First-principles data

Task: estimate the BEEF-vdW result for ordered W0.5Mo0.5S2 (P-6m2, hexagonal) (P-6m2 order with 50% unlike pairs) (remark: doubtful: it includes the strain energy of another functional's geometry).
Answer: energy relative to the P-6m2 order with 0% unlike pairs -1.594 meV/atom

Q: What does SevenNet-0+D3(BJ) (machine-learned potential) give for ordered W0.5Mo0.5Se2 (Amm2, orthorhombic)?
A: The energy relative to the P-6m2 order with 0% unlike pairs is 1.235 meV/atom.